First-principles data

According to DFT (PBEsol), ScMnFeCoC in Pmmm, no. 47 has an energy of mixing ΔE_mix (reference states: ScMnCo2C and ScMnFe2C, both in space group P4/mmm) of -3.468 meV/atom.